crystal, case, functional, remark, result
O vacancy in amorphous In–Zn–O with a cation ratio In:Zn of 1:1, "sample #4 (162 atoms), Fermi level at the CBM, relative to ½O2", HSE06 (relaxed in HSE06), a learned potential made the glass; not checked against measurements; the highest saddle's energy is only estimated, "E_form,min + E_mig (long-range), charge +2 2.80 eV"
H interstitial in an amorphous Ga-Zn mixed oxide (Ga:Zn = 5:1 by moles of metal), "sample #1 (174 atoms), Fermi level at the CBM, relative to ½H2", r2SCAN, "a learned potential made the glass; the activation energy is too high, to judge by measurements", "E_form,min + E_mig (long-range), charge +1 0.59 eV"
oxygen vacancy in low-density amorphous InGaZnO4 (5.53 g/cm³), "averaged across samples, EF at the CBM, relative to half the O2 energy", HSE06 (relaxed in HSE06), a learned potential made the glass; not checked against measurements, "E_form,min + E_mig (long-range), charge +2 3.99 eV"
an O vacancy in amorphous In-Ga-Zn oxide (In:Ga:Zn = 2:3:1), "174-atom sample no. 1, Fermi level at the conduction band minimum, against ½O2", HSE06, a learned potential made the glass; not checked against measurements, "E_form,min + E_mig (long-range), charge +2 3.75 eV"